Compound & Symmetry & Functional & Remark & Excess enthalpy over a mechanical mixture of P4/mmm Sr$_4$ZnAu and P4/mmm Ba$_4$ZnAu [meV/atom] \\
\hline
AuBa$_3$SrZn & Pmm2 & DFT-PBEsol & doubtful: the cell and its end members may not have kept one structure & -1.988 \\